At the r²SCAN+rVV10//rev-vdW-DF2 level, the reaction Rh(acac)(cod)* → Rh(acac)* + cod* on Rh(211) precovered with 5.6 Al per nm² (1.78 nm² cell, acac: acetylacetonate, cod: 1,5-cyclooctadiene) (remark: the same calculation in rev-vdW-DF2 missed its lab check on clean surfaces' barriers; the slab's lower magnetic state isn't used) shows a TS energy vs. gas-phase reactant of -2.75 eV.
At the r²SCAN+rVV10//rev-vdW-DF2 level, the reaction Ru(Me-amd)2(CO)2* → Ru(CH3NC(CH3)NCH2)(Me-amd)(CO)2* + H* on Ru(10-15) precovered with 5.9 Si per nm² (1.69 nm² cell, Me-amd: N,N'-dimethylacetamidinate) (remark: the same calculation in rev-vdW-DF2 missed its lab check on clean surfaces' barriers) shows a TS energy vs. gas-phase reactant of -2.24 eV.